First-principles data

Compound & Symmetry & Case & Method & Remark & Result \\
\hline
CsAuS & Cmcm & (100) surface, 10.4 Å film & MS2 & doubtful: it includes the strain energy of another functional's geometry & E$_{surf}$ 0.17 J m⁻² \\
ordered W$_{0.5}$Mo$_{0.5}$Se$_{1.25}$Te$_{0.75}$ & Pm & neutral antisite Se on the Te sublattice (site 1 of 3), periodic cell with 24 atoms & HSE & - & theoretical widest DOS gap near the Fermi level E$_{F}$ 1.291 eV; theoretical HOMO-LUMO energy gap ΔE$_{HL}$ 1.291 eV \\
Ni$_{6}$Ga$_{8}$Al & R$\bar{3}$ & (0001)-oriented surface, film 9.7 angstroms in thickness & HSE & - & theoretical electronic band gap 0.00 eV \\
V4GeSiN2 & P-6m2 & Al substituting for Ge, 1 in 4 & GGA-PBEsol & - & average DOS within approximately ±0.4 eV of the Fermi level 0.766 states/eV per atom \\
Ba$_{4}$MgIn & P4/mmm & (1 1 0)-oriented surface, film 6.0 angstroms in thickness & GGA-PBEsol & doubtful & average DOS within approximately ±0.2 eV of the Fermi level 1.239 states/eV per atom \\
Nb$_{4}$N$_{5}$ & I4/m & (1 0 0)-oriented surface, film 3.4 angstroms in thickness & r²SCAN & - & work function Φ 3.03 eV \\
ordered Pb$_{2}$SnTe$_{2.5}$Se$_{0.5}$ & C2/m & - & OFR2 & doubtful & hole eff. mass (directional harmonic avg.) 0.114 m0 \\
Pd$_{5}$S$_{2}$ & C2/c & (0 0 1)-oriented surface, film 8.0 angstroms in thickness & r²SCAN & - & E$_{surf}$ 0.84 J m⁻² \\
Cd3 S1 Se1 Te1 & P6$_{3}$mc, No. 186 & (10-10) facet, thickness t = 7.5 Å & mBEEF & - & EA 4.19 eV \\
ordered Ta$_{0.5}$Nb$_{0.5}$MoSe$_{4}$ & Cm & - & DFT-LDA & - & average DOS within approximately ±0.4 eV of the Fermi level 0.569 states/eV per atom \\
magnesium cyanamide (MgCN$_{2}$) & P6$_{3}$/mmc & (11$\bar{2}$0)-oriented surface, film 4.9 angstroms in thickness & r²SCAN & - & EA 1.85 eV \\
Cr4VTe8 & P-3m1 & As substituting for Te (4-fold site), 1 in 16 & GGA-PBEsol & - & cell parameter a 7.656 angstrom; c-axis length 5.902 angstrom; mean dopant–neighbour distance over the 4 closest atoms 2.474 angstrom; change in cell volume per atom -2.554 % \\
CaLaCo$_{4}$ & F$\bar{4}$3m & neutral antisite Ca on the Co sublattice, 24-atom cell, chemical potentials of the pure elements & r2SCAN+rVV10 & - & E$_{form}$ 1.90 eV \\
LaPdAg2In4 & R-3m & (10-10) surface, 4.0 Å film & GGA-PBEsol & - & work function Φ 3.95 eV \\
YAl & - & (001) film, about 11 Å thick, with Si for the outermost Al & HISS & - & work function Φ 2.88 eV \\
TaSn$_{3}$S$_{4}$Se$_{4}$ & Pm & sheet, 2 monolayers & rVV10 & - & cleavage energy 0.38 J m⁻² \\
Ti$_{3}$MoCo$_{2}$Si$_{3}$ & Amm2 & - & SevenNet-l3i5 (machine-learned potential) & without LO-TO splitting & top zone-centre optical mode 424 cm⁻¹ \\
La$_{3}$Rh$_{2}$In$_{3}$ & C2/m & - & r²SCAN & - & cell parameter a 16.87 angstrom; cell parameter along the b axis 4.849 angstrom; c-axis length 5.181 angstrom; density ρ 7.680 g/cc; mean nearest-neighbor separation 2.844 angstrom; lattice angle β of the conventional cell 99.32 deg \\
Fe4Al3B2 & P4/mmm & Sn substituting for Al (next to 2 Al, 4 B and 8 Fe), 1 in 12 & r²SCAN & - & substitutional energy 3.62 eV \\
ScTiPd$_{2}$ & P4/mmm & (1 1 0)-oriented surface, film 6.7 angstroms in thickness & HSE & - & theoretical electronic band gap 0.00 eV \\
MgTi$_{2}$Pt$_{2}$ & P4/mbm & - & MACE-MPA-0 (machine-learned potential) & - & E$_{form}$ -0.77 eV atom⁻¹ \\
MgHg$_{2}$Te$_{3}$ & Cmc2$_{1}$ & (1 0 0)-oriented surface, film 20.6 angstroms in thickness & MACE-MPA-0 (machine-learned potential) & - & E$_{surf}$ 0.06 J m⁻² \\
HfTiMoPd & P4mm & (1 1 0)-oriented surface, film 4.6 angstroms in thickness & HSE & - & theoretical electronic band gap 0.00 eV \\
MnRuRhGe & F-43m & - & r²SCAN & - & average DOS within approximately ±0.4 eV of the Fermi level 0.478 states/eV per atom; near-E$_{F}$ spin polarization 86.30 %; largest on-site spin moment 3.645 Bohr magnetons \\
CsHg$_{2}$GaTe$_{4}$ & I222 & (0 0 1)-oriented surface, film 9.4 angstroms in thickness & PET-OMat-S (machine-learned potential) & - & E$_{surf}$ 0.06 J m⁻² \\
ordered Ga$_{0.8}$Al$_{0.2}$P$_{0.2}$Sb$_{0.8}$ & R3m & - & GGA-PBEsol & - & theoretical electronic band gap 0.00 eV \\
Ag$_{4}$TiSiTe$_{6}$ & Cm & - & PBE0 & - & theoretical electronic band gap 1.51 eV \\
K2NaCdF6 & I4/m & - & r²SCAN & - & cell parameter a 5.984 angstrom; c-axis length 8.731 angstrom \\
Ca$_{2}$Mg$_{5}$Y & I4/mmm & neutral H interstitial, periodic cell with 32 atoms & HSE & - & average DOS within approximately ±0.4 eV of the Fermi level 0.529 states/eV per atom \\
Hf3CuZn8 & Cm & - & HSE & - & average DOS within approximately ±0.4 eV of the Fermi level 0.476 states/eV per atom \\
Mo3SnS4Se4 & P3m1 & P substituting for S (site 2 of 4), 1 in 12 & DFT-LDA & - & average DOS within approximately ±0.4 eV of the Fermi level 0.222 states/eV per atom \\
Ni$_{2}$AuCu & I$\bar{4}$m2 & (1 0 0)-oriented surface, film 7.3 angstroms in thickness & r²SCAN & doubtful & E$_{surf}$ 1.79 J m⁻² \\